Calculated properties

Crystal & Symmetry & Case & Functional & δ(Sn) relative to CaSnO3 or SnO2 [mm/s] & Quadrupole splitting (QS) at the Sn site [mm/s] & Main component V_zz of the EFG tensor at Sn [×10²¹ V/m²] & Asymmetry parameter of the electric field gradient at Sn \\
\hline
Ga-Sn compound Ga3Sn & Cmcm & Sn-119 Moessbauer spectrometry & r2SCAN & 2.71 & -0.16 & 1.87 & 0.39 \\